At the r2SCAN's bands fitted to HSE06's (with spin-orbit coupling) level, tetragonal LiBiPd₂O₄ (lithium bismuth palladium oxide) [P4/nmm, tetragonal] shows an Eg of the adopted band structure in HSE06 with spin-orbit interaction of 1.75 eV.
According to r2SCAN+rVV10, tetragonal Tl₂MnSnTe₄ (thallium manganese tin telluride) [I4̄2m, tetragonal] has a calculated energy band gap of 0.70 eV.
At the strained cells' levels (r2SCAN, without spin-orbit coupling) level, monoclinic CuMgInTe₃ (copper magnesium indium telluride) [Cm, monoclinic] shows a hole deformation potential of 2.2 eV.
At the DFT (PBEsol) level, the (112) surface of tetragonal ScV₂Al₄ intermetallic [I4/mmm, tetragonal] shows a specific surface energy of 2.03 J/m^2.
According to vdW-DF3-opt2, Ba2Zn [I4/mmm] has a heat of formation of -0.18 eV/atom.
According to Boltzmann equation in r2SCAN, tetragonal CaB₂C₂ [I4/mcm, tetragonal] has a proportion of κL due to wave-like phonon tunnelling at room temperature (Boltzmann equation, r2SCAN) of 1.06 %, a ratio of maximum to minimum directional lattice thermal conductivity at room temperature from the Boltzmann transport equation with the r2SCAN functional of 3.12, a minimum principal component of κph(300 K) from the BTE at the r²SCAN level of 14.39 W/m-K, a mean relative phonon linewidth at room temperature (BTE, r2SCAN) of 0.51 %, a BTE-calculated mean phonon thermal conductivity κph at room temperature using the r²SCAN functional of 34.74 W/m-K and a mean phonon thermal conductivity κph at room temperature and 20 nm grain size calculated with the r2SCAN functional of 14.58 W/m-K.
At the r2SCAN, without spin-orbit coupling, over all directions level, Mg2Ge3O8 [P4332] shows an electron effective mass of 0.36 m_0.
According to derived from AMSET without the carriers' screening of phonons (r2SCAN's bands fitted to HSE06's, with spin-orbit coupling), and from the phonons' Boltzmann equation (r2SCAN), tetragonal MgHgSi₂P₄ [I4̄, tetragonal] has a p-type zT_max at 900 K with κ_lat extrapolated from 300 K of 0.958.